DFT results

crystal  space group  system  functional  remark  result
polar orthorhombic (Pca21) Hf₀.₅Zr₀.₅O₂ with Mg on 3.12% of the cation sites and compensating vacancies on 1.56% of the O sites  -  (111) film at 0% biaxial strain, one quasi-random Zr16Hf15MgO63 cell  PBEsol  not checked against measurements  mean static permittivity (at fixed strain) 24.3; static permittivity normal to the film (at fixed strain) 24.5; mean optical permittivity 5.25; static permittivity along the long axis a (at fixed strain) 21.1; static permittivity along b (at fixed strain) 26.2; static permittivity along the polar axis c (at fixed strain) 25.5
pair of neutral Zr and Tc atoms in vacuum  -  lowest electronic state found, relative to the separate atoms  scalar-relativistic MP2  not checked against measurements; far from CCSD(T), as second order isn't enough  interaction energy (1.4 Å apart) 14.98 eV
gas-phase dissociative ionization e⁻ + TeH(OSiMe3) → TeH⁺ + OSiMe3 + 2 e⁻  -  -  B2GP-PLYP-D3(BJ)//ωB97X-D3(BJ)  not checked against measurements  thermochemical threshold energy at 0 K 11.69 eV
clean amorphous InGaZnO₄ surface  -  N atom (in C6H18N3Ti; bonded to 2 C and Ti, and to Zn of the surface; one of 2 alike) of reacted Ti(NMe2)4 (split into C6H18N3Ti (on O and Zn) and C2H6N (on Ga)), coverage 0.86 per nm²  PBEsol ΔSCF on r2SCAN+rVV10 geometries  not checked against measurements; one small patch, and a learned potential made the glass; other products may be lower  core-level N 1s binding-energy shift (relative to N bonded to 2 C and Ti in gaseous Ti(NMe2)4) 1.75 eV
Co⁺ formation with allyl radical loss by electron impact in the gas phase (e + Co(C3H5) → Co⁺ + C3H5 + 2e)  -  -  B2GP-PLYP-D3(BJ)//ωB97X-D3(BJ)  not checked against measurements  thermochemical threshold energy at 0 K 9.25 eV
amorphous Si3N4 with 4.3 NH2 and 4.3 NH per nm²  -  reaction [C2H3O2]* + Mo(PhEt)2 → [C2H3O2]Mo(PhEt)* + PhEt (Mo(PhEt)2 = bis(ethylbenzene)molybdenum) at a full inhibitor layer of acetic acid (bound by AcOH + NH2* → C2H3O2* + NH3; 4.3 per nm²), less one molecule per cell,, 1.16 nm² cell, gas at 10 Pa  transition-state theory on r2SCAN+rVV10  not checked against measurements; from a constrained structure, not a true saddle; its edge-sharing tetrahedra may be unusually reactive; one patch of a glass that a learned potential made; the constraint may raise the top; the slab has a lower form; with estimated vibrations  log10 of the net rate per site in s⁻¹, ignoring competing reactions (150 °C) -14.7; log10 of the net rate per site in s⁻¹, ignoring competing reactions (250 °C) -12.4; log10 of the net rate per site in s⁻¹, ignoring competing reactions (350 °C) -10.9
(101) surface of α-cristobalite SiO₂ with a single-silanol density of 4.9 nm⁻²  -  etch step (*O)SiF3 + H2S(g) → *OH + SiF3(SH)(g) (H2S breaking the last Si-O back bond; once the site has reacted with 2 HF), 1.63 nm² cell  RPBE//r2SCAN+rVV10  not checked against measurements  adsorption energy before reaction (negative if bound) -0.17 eV; reaction energy (from the separated reactants to the separated products) 0.33 eV; reaction energy (from the separated reactants to the separated products, at the best site found) 0.28 eV; reaction energy (from the separated reactants to the adsorbed products, before desorption) 0.45 eV; desorption energy of the gaseous product -0.11 eV
dissociation of adsorbed Ti(CH₃)Cl₂ into adsorbed TiCl₂ and CH₃ on the Al-terminated Al₃Ti(110) surface  -  -  rev-vdW-DF2  this method missed its lab check  activation barrier from the adsorbed reactant 0.53 eV
hydroxylated monoclinic ZrO₂(-111) with 4.5 bridging OH nm⁻²  -  reaction O-H* + MoO2Br2 → O-MoO2Br* + HBr, 1.33 nm² cell, gas at 10 Pa  transition-state theory on HSE06-D3(BJ)//r2SCAN+rVV10  r2SCAN+rVV10 missed its lab check on sticking probabilities; with estimated vibrations  log10 of the reverse rate constant in s⁻¹ (250 °C) 10.6; log10 of the reaction probability per collision (250 °C) 0.0
amorphous HfO2 with 6.7 OH per nm²  -  full inhibitor layer of butanoic acid (bound by nPrCOOH + OH* → C4H7O2* + H2O), 1.19 nm² cell, 5.0 molecules per nm²  optB88-vdW//r2SCAN+rVV10  r2SCAN+rVV10 missed its lab check on layers' densities and losses; one patch of a glass that a learned potential made  mean reaction energy per molecule -0.73 eV; reaction energy of putting back the most weakly held molecule -0.34 eV
F on O's site in a stack of amorphous HfO2 and amorphous SiO2 between TiN(001) electrodes with 1.7 more O per nm²  -  2.1 Å from the electrode's outer plane at interface 1 (with the amorphous HfO2), at a site bonded to 2 Hf + 1 Ti, 8.6×10¹³ per cm²  r2SCAN  one site in one model; not checked against measurements  formation energy at the electrode's Fermi level (against F2 molecules and O2 molecules) 0.37 eV
thermal ALD of iridium films on Ir(111) from IrH(PF₃)₄, with N₂O as the second reactant  -  doses: 10 Pa for 2 s then 100 Pa for 10 s, with 5 s purges  a mean-field microkinetic model on RPBE//rev-vdW-DF2 (worse than guessing on published processes)  this model missed its lab check; etching; that may be false, as this functional puts deposition too far uphill; etching may be this functional's error  net Ir growth per cycle (400 °C) -0.83 atoms/nm²
reaction Al(CH3CH(CH2)CH3)2(EtCp)* → Al(CH3CH(CH2)CH3)(EtCp)* + CH3CH(CH2)CH3* on Al/Co-terminated CoAl(110)  -  -  r2SCAN+rVV10//rev-vdW-DF2  this method puts whole depositions too far uphill; the program warned about an electronic state; the slab's lower magnetic state isn't used  reaction energy (each species adsorbed separately) -0.67 eV
reaction Ta(C₂H₅)I₄* + H* → TaI₄* + C₂H₆* on Al-terminated Al₃Ta(110)  -  -  harmonic transition-state theory on optB88-vdW//rev-vdW-DF2  the same calculation in rev-vdW-DF2 missed its lab check on barriers  log10 of the forward rate constant in s⁻¹ (200 °C, per site at unit coverages) 4.7; log10 of the forward rate constant in s⁻¹ (300 °C, per site at unit coverages) 6.1; log10 of the forward rate constant in s⁻¹ (400 °C, per site at unit coverages) 7.1; log10 of the backward rate constant in s⁻¹ (300 °C, per site at unit coverages) -9.1
aqueous conversion of [MoO2Cl(OH)(H2O)2] (distorted octahedral, singlet) to [MoO2Cl(OH)] (tetrahedral, singlet)  -  balanced by liquid water  LC-ωPBE-D3(BJ)/SMD//B3LYP-D4 with no outer waters  not checked against measurements  standard Gibbs energy change at 25 °C 2.4 kJ/mol
polar orthorhombic (Pca21) ZrO₂ with Y on 6.25% of the cation sites and compensating vacancies on 1.56% of the O sites  -  (001) film at 0% biaxial strain, one quasi-random Zr30Y2O63 cell, lowest unconstrained path found for polarization reversal in 32 formula units  r2SCAN+rVV10  not checked against measurements  switching barrier 28.0 meV per formula unit
pair of neutral Be and Ar atoms in vacuum  -  lowest electronic state found, spin-unrestricted  scalar-relativistic MP2  unlike r2SCAN's  net number of unpaired spins (0.7 Å apart) 0.00
MgO (magnesium monoxide)  -  V_Mg-V_Mg complex, charge -2, spin 1, about D2h symmetry, nucleus: O with 5 Mg at 2.01 to 2.06 Å, 3.16 Å from the atom with the most spin, mean of 4 alike  r2SCAN on HSE06 geometries  in a test radical the isotropic part was over 25% off the all-electron value  isotropic ¹⁷O hyperfine coupling a -3.56 MHz; axial ¹⁷O hyperfine coupling b (A∥ = a + 2b) -3.50 MHz
initially bare α-MoO3(010), after replacing 1.5 O per nm² by 2 F each  -  1.29 nm² cell  r2SCAN+rVV10  from a provisional projection; the slab may be too thin  mean F-Mo ICOHP (added F bonded to 1 Mo) -5.64 eV; mean F-Mo bond order ICOBI (added F bonded to 1 Mo) 0.71
amorphous Ta₂O₅ with 4.7 OH per 100 Å² of surface  -  bis(ethylcyclopentadienyl)ruthenium adsorbed on a full inhibitor layer of butylphosphonic acid (bound by BuPO3H2 + OH* → PC4H10O3* + H2O; 4.7 per nm²), 1.27 nm² cell, gas at 10 Pa  transition-state theory on optB88-vdW//r2SCAN+rVV10  not checked against measurements; one patch of a glass that a learned potential made; the slab has a lower form; with estimated vibrations  log10 of the equilibrium fractional coverage by the intact molecule, ignoring reactions (250 °C) -6.1
In3AlAs4  P-43m  interstitial Mo, an ordered alloy, in the growth that favours it most, with chemical potentials relative to the elements of -0.12 eV for Mo  r2SCAN+rVV10 with HSE06 band edges  a lower state may be missing; not checked against measurements  formation energy with Fermi level at valence band top (charge +2) 2.45 eV; formation energy with Fermi level at valence band top (charge +1) 2.98 eV; formation energy with Fermi level in mid gap 3.49 eV
pair of neutral Br and Cd atoms in vacuum  -  lowest electronic state found, head-on collision, by centre-of-mass energy  scalar-relativistic CCSD(T)  not checked against measurements  distance of closest approach (at 1 eV) 1.976 Å; distance of closest approach (at 3 eV) 1.865 Å; distance of closest approach (at 10 eV) 1.663 Å; distance of closest approach (at 30 eV) 1.423 Å; distance of closest approach (at 100 eV) 1.143 Å; distance of closest approach (at 300 eV) 0.908 Å
polar dissociation of an isolated SnCl₂(OH₂) molecule to SnCl(OH₂)⁺ and Cl⁻ by electron impact  -  -  CCSD(T)//ωB97X-D3(BJ)  not checked against measurements  thermochemical threshold energy at 0 K 6.91 eV
Σ67 (337)[1-10] symmetric tilt grain boundary in rock-salt HfN  -  -  PBEsol  not checked against measurements; may depend on the cell's size  work of separation 2.81 J/m²
pair of neutral Zr and Ba atoms in vacuum  -  lowest electronic state found, relative to the separate atoms  scalar-relativistic MP2  not checked against measurements; less sure, as one determinant describes the pair poorly  interaction energy (2.4 Å apart) 0.466 eV; interaction energy (2.6 Å apart) 0.269 eV
formation of the [Mo(OH)₅(H₂O)]⁻ anion by H⁺ release from aqueous [Mo(OH)₄(H₂O)₂]  -  -  PBE0-D3(BJ)/SMD//B3LYP-D4 with no outer waters and a literature proton hydration energy  the same calculation in ωB97M-V/SMD missed its lab check; the method's mean absolute error on like measurements is 4.1 log units  pKa at 25 °C 10.9
clean Ru(0001)  -  reaction Hf(NMe2)4 → Hf(NMe2)3* + NMe2* (Hf(NMe2)4 = tetrakis(dimethylamido)hafnium) at a full inhibitor layer of 1,2,4-triazole (bound by triazole → C2H3N3*; 3.8 per nm²), 1.57 nm² cell, gas at 10 Pa  transition-state theory on rev-vdW-DF2//r2SCAN+rVV10  not checked against measurements; an unconfirmed saddle; the inhibitors move aside, over an unknown barrier; with estimated vibrations  log10 of the rate constant of the reaction from the adsorbed state in s⁻¹ (250 °C) -3.8
Hf-for-Ti substitution in amorphous Ti₄₂C₁₇N₄₁  -  mean over sites  r2SCAN  not checked against measurements; a learned potential made the glass; sites were chosen for an easy hop of the host's atom  barrier to hop into a neighbouring Ti vacancy 1.21 eV
MoOCl₄ (molybdenum oxide tetrachloride)  P-1  -  rev-vdW-DF2  has imaginary modes  volume 24 Å³ per atom
interstitial H at the (103)[010] symmetric tilt grain boundary in C11b WSi2  -  most stable site, one solute atom per 1.00 nm²  r2SCAN  -  shortest H-Si distance from the solute 1.80 Å; shortest H-W distance from the solute 1.85 Å; Bader charge of the H solute -0.62 e; Voronoi volume of the H solute 7.8 Å³
Si(100)-(2×1), with one H on each dimer atom  -  etch step (*Si)2(*SiH)SiF + HF(g) + H2O(g) → (*Si)2SiF2 + *SiH2 + H2O(g) (HF breaking the Si-Si dimer bond, with H2O as the proton's relay), 1.18 nm² cell  transition-state theory on ωB97M-V//r2SCAN+rVV10  r2SCAN+rVV10 missed its lab check on barriers  log10 of the rate constant of crossing the barrier in s⁻¹ (from the adsorbed state, 25 °C) -6.6; log10 of the rate constant of crossing the barrier in s⁻¹ (from the adsorbed state, 250 °C) 1.0; log10 of the rate constant of crossing the barrier in s⁻¹ (from the adsorbed state, 600 °C) 4.9
amorphous TiO₂ with 4.1 OH per 100 Å² of surface  -  reaction AcOH → OAc* + H* (by O-H scission; AcOH = acetic acid), 1.46 nm² cell, gas at 10 Pa  transition-state theory on ωB97M-V//r2SCAN+rVV10  r2SCAN+rVV10 missed its lab check on sticking probabilities; one patch of a glass that a learned potential made; the product can fall back, so it assumes a further step that takes 1 s; with estimated vibrations  log10 of the net rate per site in s⁻¹, ignoring competing reactions (150 °C) -1.0; log10 of the net rate per site in s⁻¹, ignoring competing reactions (250 °C) -3.1; log10 of the net rate per site in s⁻¹, ignoring competing reactions (350 °C) -4.9; log10 of the net rate per site in s⁻¹, ignoring competing reactions (450 °C) -6.3